Computed values

Task: estimate the r2SCAN+rVV10 result for the (110) surface of Ta11W5 (Pm).
Answer: surface energy 3.2 J/m2

Task: estimate the DFT (r2SCAN) result for Ca1 Cd1 P4 Si2(101) (I-4, No. 82).
Answer: surface energy 0.8 J/m2

Task: estimate the DFT (r2SCAN) result for a (112) slab of Pu2AlSi2 (plutonium aluminum silicide) (Immm, No. 71).
Answer: surface energy 1.2 J/m2

Q: What does DFT (r2SCAN) give for the (112) surface of tetragonal scheelite BiVO4 (I41/a)?
A: The surface energy is 0.5 J/m2.

Q: What does DFT (r2SCAN) give for scheelite-type PrAsO4(114)?
A: The surface energy is 1.1 J/m2.

Q: What does DFT (r2SCAN) give for a (112) slab of LiCdGaS3 (lithium cadmium gallium sulfide) (Cm, No. 8)?
A: The surface energy is 0.6 J/m2.

Task: estimate the DFT (r2SCAN) result for the (101) surface of Sc2TiIr5B2 (P4/mbm).
Answer: surface energy 2.6 J/m2

Q: What does DFT (r2SCAN) give for a (111) slab of La2ZnSb4 (lanthanum zinc antimonide) (P-4m2, No. 115)?
A: The surface energy is 0.6 J/m2.

Task: estimate the DFT (r2SCAN) result for intermetallic GdPt3(111) (Pm-3m, No. 221).
Answer: surface energy 1.6 J/m2

Task: estimate the r2SCAN+rVV10 result for the (21-2) surface of PSe2 (P21).
Answer: surface energy 0.2 J/m2

Task: estimate the DFT (r2SCAN) result for a (001) slab of SrPrVO4 (strontium praseodymium vanadium oxide) (I4mm, No. 107).
Answer: surface energy 1.2 J/m2

Q: What does DFT (r2SCAN) give for a (110) slab of MgAs2 (magnesium arsenide) (I4122, No. 98) (remark: perhaps lowered by a distortion)?
A: The surface energy is 0.9 J/m2.